{"compound": "V_O defect in the interface region of a-SiO₂ on a-InGaZnO₄", "system": "0.8 Å deep in the a-InGaZnO₄ layer measured from interface 1, bonded to 1 Ga, 1 In and 1 Si", "method": "r2SCAN", "remark": "one site in one model; one charge is only metastable; the glass itself may hold the carrier; a lower structure may be missing; the same calculation in HSE06 missed its lab check", "trap energy ET − EV for the +2/0 transition, with respect to the a-InGaZnO₄ valence band [eV]": 2.21}
{"compound": "oxygen interstitial near the heterointerface of an amorphous Al₂O₃ film on amorphous InGaZnO₄", "system": "depth of 1.5 Å in amorphous InGaZnO₄ from interface 1, 1 O neighbor(s) in charge state +2, 1 Al and 1 Ga neighbor(s) in charge state -2", "method": "TASK", "remark": "one site in one model; a metastable level in HSE06; the glass itself may hold the carrier; includes a wider rearrangement of the stack; not converged with the cell's size; the same calculation in HSE06 missed its lab check", "trap energy ET − EV for the +1/0 transition, with respect to the a-InGaZnO₄ valence band [eV]": 0.77}